DFT results

Q: What does r2SCAN give for a Zn atom (bonded to 5 O; to 4 O without the defect; 2.58 Å from the defect) at interstitial H (charge +1; as a hydroxyl; nearest metals Zn at 2.4 Å, Zn at 2.5 Å, Zn at 2.5 Å, Zn at 2.6 Å and Zn at 2.6 Å) in amorphous In-Zn oxide (In:Zn = 1:5) (remark: such values missed their lab check; a learned potential made the glass; includes a lasting rearrangement of the glass)?
A: The nuclear quadrupole coupling constant C_Q of ⁶⁷Zn is -13.6 MHz and the η$_Q$ is 0.55.

Task: estimate the LAK on r²SCAN geometries result for a Zn atom (bonded to 4 O; 3.62 Å from the defect) at an O vacancy with one H 2.2 Å away (charge -1; as H on metal; the missing O was bonded to 2 Ga and 1 Zn; the metals nearest to the vacant site are Ga at 1.6 Å, Ga at 1.6 Å, Zn at 2.1 Å, Ga at 3.2 Å and Zn at 3.4 Å) in a-InGaZnO$_4$ (cooling rate 3 K/ps) (remark: such values missed their lab check; a learned potential made the glass; metals trap two of the electrons, and in HSE06 such forms are almost never as stable as charge +1).
Answer: nuclear quadrupole coupling constant C_Q of ⁶⁷Zn 14.1 MHz

Task: estimate the HSE06 on r²SCAN geometries result for a Zn atom (bonded to 4 O; 2.72 Å from the defect) at interstitial H (charge -1; as H on metal; nearest metals Ga at 1.7 Å, Ga at 1.8 Å, Ga at 2.6 Å, Zn at 2.7 Å and In at 3.1 Å) in amorphous In-Ga-Zn oxide (In:Ga:Zn = 1:4:1) (remark: such values missed their lab check; a learned potential made the glass; usually not the lowest form at this charge; the sign means little, as η is near 1).
Answer: nuclear quadrupole coupling constant C_Q of ⁶⁷Zn 25.7 MHz

Q: What does r2SCAN give for a Zn atom (bonded to 4 O at 1.86 to 2.14 Å) in non-crystalline Ga-Zn oxide of metal composition Ga:Zn = 2:1 (defect-free, quenched sample 7) (remark: such values missed their lab check; a learned potential made the glass)?
A: The nuclear quadrupole coupling constant C_Q of ⁶⁷Zn is -26.6 MHz and the η$_Q$ is 0.65.

Q: What does r2SCAN give for a Zn atom (bonded to 4 O; 3.18 Å from the defect) at an O vacancy with one H 2.6 Å away (charge -1; as H on metal; the missing O was bonded to 2 In and 2 Zn; the metals nearest to the vacant site are Zn at 1.6 Å, In at 1.9 Å, In at 2.1 Å, Zn at 2.5 Å and Zn at 3.5 Å) in amorphous oxide with a metal composition of In:Ga:Zn = 2:1:1 (remark: such values missed their lab check; a learned potential made the glass; metals trap two of the electrons, and in HSE06 such forms are almost never as stable as charge +1; the sign means little, as η is near 1)?
A: The nuclear quadrupole coupling constant C_Q of ⁶⁷Zn is -20.2 MHz and the η$_Q$ is 0.97.

Q: What does r2SCAN give for a Zn atom (bonded to 4 O; 3.81 Å from the defect) at an O vacancy holding one H (charge +1; as H on metal; the missing O was bonded to 1 Ga and 3 Zn; nearest metals Ga at 1.8 Å, Zn at 2.3 Å, Zn at 2.4 Å, Zn at 2.5 Å and Zn at 3.6 Å) in non-crystalline Ga-Zn oxide of metal composition Ga:Zn = 1:2 (remark: such values missed their lab check; a learned potential made the glass)?
A: The nuclear quadrupole coupling constant C_Q of ⁶⁷Zn is 15.7 MHz and the η$_Q$ is 0.35.

Task: estimate the r2SCAN result for a Zn atom (bonded to 4 O; 2.35 Å from the defect) at interstitial H (charge -1; as H on metal; nearest metals Zn at 1.6 Å, In at 2.0 Å, Zn at 2.4 Å, Zn at 2.6 Å and Zn at 3.2 Å) in amorphous oxide with a metal composition of In:Ga:Zn = 5:1:6 (remark: such values missed their lab check; a learned potential made the glass; usually not the lowest form at this charge; includes a lasting rearrangement of the glass).
Answer: nuclear quadrupole coupling constant C_Q of ⁶⁷Zn -18.9 MHz and η$_Q$ 0.15

Q: What does LAK on r²SCAN geometries give for a Zn atom (bonded to 5 O; 3.50 Å from the defect) at interstitial H (charge -1; as a hydroxyl; nearest metals Zn at 2.3 Å, Zn at 2.3 Å, Zn at 2.6 Å, Zn at 2.7 Å and In at 2.8 Å) in amorphous In-Ga-Zn oxide (In:Ga:Zn = 1:3:6) (remark: such values missed their lab check; a learned potential made the glass; metals trap two of the electrons, and in HSE06 such forms are almost never as stable as charge +1; the sign means little, as η is near 1)?
A: The nuclear quadrupole coupling constant C_Q of ⁶⁷Zn is 5.3 MHz.

Task: estimate the HSE06 on r²SCAN geometries result for a Zn atom (with a share of the trapped electrons; neighbours O at 1.97, 2.05 and 2.12 Å; nearest metal In at 2.60 Å; 2.46 Å from the defect) at interstitial H (charge -1; as a hydroxyl; nearest metals Zn at 2.5 Å, Zn at 2.5 Å, Zn at 2.7 Å, Ga at 2.8 Å and In at 3.1 Å) in amorphous oxide with a metal composition of In:Ga:Zn = 1:1:2 (remark: such values missed their lab check; a learned potential made the glass; it may ionize in a larger cell; metals trap two of the electrons, and in HSE06 such forms are almost never as stable as charge +1; includes a lasting rearrangement of the glass).
Answer: nuclear quadrupole coupling constant C_Q of ⁶⁷Zn 31.3 MHz and η$_Q$ 0.69

Task: estimate the HSE06 on r²SCAN geometries result for a Zn atom (bonded to 5 O at 1.95 to 2.14 Å) in amorphous In-Ga-Zn oxide (In:Ga:Zn = 2:1:3) (defect-free, quenched sample 6) (remark: such values missed their lab check; a learned potential made the glass).
Answer: nuclear quadrupole coupling constant C_Q of ⁶⁷Zn 10.2 MHz

Task: estimate the LAK on r²SCAN geometries result for a Zn atom (bonded to 4 O; 3.20 Å from the defect) at an O vacancy with one H 3.0 Å away (charge -1; as H on metal; the missing O was bonded to 1 In and 2 Zn; the metals nearest to the vacant site are In at 1.5 Å, Zn at 1.7 Å, Zn at 2.6 Å, Ga at 3.1 Å and Zn at 3.1 Å) in amorphous In-Ga-Zn oxide (In:Ga:Zn = 1:1:4) (remark: such values missed their lab check; a learned potential made the glass; metals trap two of the electrons, and in HSE06 such forms are almost never as stable as charge +1).
Answer: nuclear quadrupole coupling constant C_Q of ⁶⁷Zn -25.1 MHz

Task: estimate the r2SCAN result for a Zn atom (bonded to 4 O; 3.97 Å from the defect) at interstitial H (charge +1; as a hydroxyl; nearest metals Ga at 2.4 Å, Zn at 2.6 Å, Ga at 3.2 Å, Zn at 3.4 Å and Zn at 3.6 Å) in non-crystalline Ga-Zn oxide of metal composition Ga:Zn = 1:1 (remark: such values missed their lab check; a learned potential made the glass; includes a lasting rearrangement of the glass).
Answer: nuclear quadrupole coupling constant C_Q of ⁶⁷Zn 21.1 MHz and η$_Q$ 0.39

Q: What does LAK on r²SCAN geometries give for a Zn atom (bonded to 4 O; to 5 O without the defect; 3.06 Å from the defect) at two interstitial H from a split H2 (charge 0; as one H on metal and a hydroxyl; the metals nearest to either H are Zn at 1.7 Å, In at 2.1 Å, In at 2.6 Å, In at 2.8 Å and In at 2.9 Å) in non-crystalline In-Zn oxide of metal composition In:Zn = 2:1 (remark: such values missed their lab check; a learned potential made the glass)?
A: The nuclear quadrupole coupling constant C_Q of ⁶⁷Zn is 26.7 MHz.

Q: What does r2SCAN give for a Zn atom (bonded to 4 O; 3.63 Å from the defect) at an O vacancy holding one H (charge -1; as H on metal; the missing O was bonded to 2 In, 1 Ga and 1 Zn; nearest metals Zn at 2.0 Å, Ga at 2.1 Å, In at 2.3 Å, In at 2.5 Å and In at 3.2 Å) in amorphous oxide with a metal composition of In:Ga:Zn = 3:1:1 (remark: such values missed their lab check; a learned potential made the glass; it may ionize in a larger cell; metals trap two of the electrons, and in HSE06 such forms are almost never as stable as charge +1)?
A: The nuclear quadrupole coupling constant C_Q of ⁶⁷Zn is -29.2 MHz and the η$_Q$ is 0.50.

Task: estimate the HSE06 on r²SCAN geometries result for a Zn atom (neighbours O at 1.96 and 1.97 Å; H at 1.64 Å; nearest metal Zn at 2.73 Å; 1.47 Å from the defect) at an O vacancy with one H 2.3 Å away (charge -1; as H on metal; the missing O was bonded to 1 In and 2 Zn; the metals nearest to the vacant site are Zn at 1.5 Å, Zn at 1.6 Å, In at 1.8 Å, In at 3.0 Å and In at 3.7 Å) in amorphous In-Zn oxide (In:Zn = 5:1) (remark: such values missed their lab check; a learned potential made the glass; it may ionize in a larger cell; metals trap two of the electrons, and in HSE06 such forms are almost never as stable as charge +1).
Answer: nuclear quadrupole coupling constant C_Q of ⁶⁷Zn 8.5 MHz and η$_Q$ 0.83

Task: estimate the HSE06 on r²SCAN geometries result for a Zn atom (bonded to 4 O at 1.92 to 2.02 Å) (the higher in coupling of 2 such) in non-crystalline In-Zn oxide of metal composition In:Zn = 1:3 (defect-free, quenched sample 6) (remark: such values missed their lab check; a learned potential made the glass; the sign means little, as η is near 1).
Answer: nuclear quadrupole coupling constant C_Q of ⁶⁷Zn 12.5 MHz

Task: estimate the LAK on r²SCAN geometries result for a Zn atom (bonded to 4 O; 3.77 Å from the defect) at an O vacancy (charge +2; the missing O was bonded to 3 Zn; nearest metals Zn at 2.1 Å, Zn at 2.2 Å, Zn at 2.8 Å, Zn at 2.8 Å and Zn at 3.2 Å) in amorphous In-Zn oxide (In:Zn = 1:2) (remark: such values missed their lab check; a learned potential made the glass; the sign means little, as η is near 1).
Answer: nuclear quadrupole coupling constant C_Q of ⁶⁷Zn 14.0 MHz

Q: What does HSE06 on r²SCAN geometries give for a Zn atom (bonded to 4 O; 3.73 Å from the defect) at an O vacancy holding one H (charge -1; as H on metal; the missing O was bonded to 4 Zn; nearest metals Zn at 1.6 Å, Zn at 1.7 Å, Zn at 1.7 Å, Zn at 2.2 Å and Zn at 3.5 Å) in non-crystalline Ga-Zn oxide of metal composition Ga:Zn = 1:5 (remark: such values missed their lab check; a learned potential made the glass; metals trap two of the electrons, and in HSE06 such forms are almost never as stable as charge +1)?
A: The nuclear quadrupole coupling constant C_Q of ⁶⁷Zn is 17.1 MHz.

Task: estimate the r2SCAN result for a Zn atom (bonded to 4 O at 1.90 to 2.17 Å) in amorphous oxide with a metal composition of In:Ga:Zn = 2:1:2 (defect-free, quenched sample 7) (remark: such values missed their lab check; a learned potential made the glass).
Answer: nuclear quadrupole coupling constant C_Q of ⁶⁷Zn 20.8 MHz and η$_Q$ 0.63

Task: estimate the LAK on r²SCAN geometries result for a Zn atom (bonded to 4 O; 3.69 Å from the defect) at interstitial H (charge -1; as H on metal; nearest metals In at 1.9 Å, In at 2.2 Å, Ga at 2.9 Å, Zn at 2.9 Å and In at 3.1 Å) in amorphous oxide with a metal composition of In:Ga:Zn = 10:1:1 (remark: such values missed their lab check; a learned potential made the glass; usually not the lowest form at this charge).
Answer: nuclear quadrupole coupling constant C_Q of ⁶⁷Zn 18.2 MHz

Task: estimate the LAK on r²SCAN geometries result for a Zn atom (bonded to 4 O; 2.69 Å from the defect) at an O vacancy (charge +2; the missing O was bonded to 1 In, 1 Ga and 1 Zn; nearest metals In at 2.2 Å, Ga at 2.5 Å, Zn at 2.7 Å, Zn at 2.7 Å and In at 3.5 Å) in amorphous oxide with a metal composition of In:Ga:Zn = 3:2:1 (remark: such values missed their lab check; a learned potential made the glass).
Answer: nuclear quadrupole coupling constant C_Q of ⁶⁷Zn -18.0 MHz

Task: estimate the r2SCAN result for a Zn atom (bonded to 4 O at 1.90 to 2.00 Å) in amorphous oxide with a metal composition of In:Ga:Zn = 5:1:3 (defect-free, quenched sample 6) (remark: such values missed their lab check; a learned potential made the glass).
Answer: nuclear quadrupole coupling constant C_Q of ⁶⁷Zn -19.1 MHz and η$_Q$ 0.83

Q: What does HSE06 on r²SCAN geometries give for a Zn atom (bonded to 4 O; 2.81 Å from the defect) at an O vacancy (charge +2; the missing O was bonded to 2 Ga; nearest metals Ga at 1.6 Å, Ga at 2.7 Å, Zn at 2.8 Å, Ga at 3.1 Å and In at 3.5 Å) in amorphous oxide with a metal composition of In:Ga:Zn = 1:3:2 (remark: such values missed their lab check; a learned potential made the glass; includes a lasting rearrangement of the glass)?
A: The nuclear quadrupole coupling constant C_Q of ⁶⁷Zn is 24.7 MHz.

Task: estimate the r2SCAN result for a Zn atom (bonded to 5 O at 2.02 to 2.20 Å) in amorphous oxide with a metal composition of In:Ga:Zn = 1:2:1 (defect-free, quenched sample 6) (remark: such values missed their lab check; a learned potential made the glass; the sign means little, as η is near 1).
Answer: nuclear quadrupole coupling constant C_Q of ⁶⁷Zn 8.4 MHz and η$_Q$ 0.92